crystal, space group, system, theory, remark, result
Hf2ZrAl, P4/mmm, -, rev-vdW-DF2, -, ΔH_f -0.3 eV atom⁻¹
Si5C3SnGe, "Cm, no. 8", -, AM05, doubtful: it includes the strain energy of another functional's geometry, energy relative to the composition-weighted average of Si5C3Ge2 and Si5C3Sn2 in their Imm2 forms 7.657 meV per atom
ordered Zr2Al0.5Ga0.5, "I422, no. 97", -, DFT (PBEsol), -, ρ(300 K) 47 μΩ·cm
Ta2Zr5, "I4/mmm, no. 139", -, hybrid DFT (HSE06), -, ΔH_f 0.1 eV atom⁻¹
ZrMnCoGe, "F-43m, no. 216", on the lattice of TiMnCoGe, DFT (PBEsol), -, highest spin moment of any atom 0.000 μB
YZrSnC, "P-3m1, no. 164", on the lattice of ScZrSnC, DFT (PBEsol), doubtful, ρ_ph(300 K) in the ab plane 16.65 μΩ·cm; λ_e-ph 0.263; electron mean free path at 300 K 9.232 nm
KGeAs, "P3m1, no. 156", -, DFT (PBEsol), doubtful: the gap is so narrow that the bands may be inverted, electron effective mass 0.13 m_0
Ga3AlP2Sb2, "Amm2, no. 38", on the lattice of Ga3AlP2As2, DFT (LDA), -, computed lowest direct bandgap 0.289 eV
BaInGa2Ge, "Imm2, no. 44", -, DFT (PBEsol), -, ΔH_f -0.4 eV atom⁻¹
Sc2Ga2AlN5, "R3m, no. 160", -, r²SCAN+rVV10, doubtful: it includes the strain energy of another functional's geometry, ΔH_f -1.3 eV atom⁻¹
ZrRuNiIn, F-43m, -, DFT (PBEsol), without LO-TO splitting, highest phonon wavenumber at q = 0 (without LO–TO splitting) 196 cm^-1
Si6GeCSn4, C2, -, WC, -, computed E_g 0.0 eV
Fr4Au4Se3S, "Imm2, no. 44", at 1.5 GPa, DFT (PBEsol), without LO-TO splitting, highest phonon wavenumber at q = 0 (without LO–TO splitting) 335 cm^-1
RbLi2SeCl, "I4mm, no. 107", -, PET-OMAD-S (machine-learned potential), -, G_Hill 10.40 GPa; E_Hill 26.29 GPa; C11 50.02 GPa; C12 0.48 GPa; C13 7.75 GPa; C33 35.68 GPa
MgCd2WO6, R3, on the lattice of MgZn2WO6, DFT (r2SCAN), without LO-TO splitting, highest phonon wavenumber at q = 0 (without LO–TO splitting) 896 cm^-1
lead(II) metavanadate (PbV2O6), "C2/m, no. 12", -, HSEsol, without LO-TO splitting, highest phonon wavenumber at q = 0 (without LO–TO splitting) 1034 cm^-1
Mg2SCl2, R-3m, -, r²SCANh, -, computed lowest direct bandgap 5.736 eV
Y3NiAl4, Im-3m, -, DFT (PBEsol), -, density of states within about 0.4 eV of the Fermi energy 0.782 states/eV per atom; Γ-point frequency of the computational cell's topmost phonon branch 312.5 cm^-1
ordered Hf0.5Ti0.5V2, "F-43m, no. 216", -, DFT (r2SCAN), -, density of states within about 0.2 eV of the Fermi energy 2.489 states/eV per atom
CrTiSi3C5, "P3m1, no. 156", -, DFT (PBEsol), -, V/N 11 Å3/atom
VCoGe, P63/mmc, -2.4% biaxial strain in the (0001) plane, hybrid DFT (HSE06), -, energy difference ΔE with respect to the unstrained lattice 20.27 meV per atom; avg. in-plane stress (+ = tension) -11.49 GPa
W5Mo, "P-3m1, no. 164", -, DFT (r2SCAN), -, "ρ_ph(300 K) in the ab plane 5.122 μΩ·cm; ρ_c (phonon-limited, 300 K) 5.154 μΩ·cm; λ_e-ph 0.277; electron mean free path at 300 K 17.88 nm"
Li2InGaTe4, "I-4, no. 82", -, DFT (PBEsol), -, C33 39.99 GPa; C44 16.37 GPa; Γ-point frequency of the computational cell's topmost phonon branch 334.3 cm^-1; VRH Poisson's ratio 0.319; polycrystalline longitudinal sound velocity 2.993 km/s; isotropic aggregate V_S 1.543 km/s
Ti6Sc2O, "P-3m1, no. 164", -, r²SCAN+D3(BJ), -, V/N 17 Å3/atom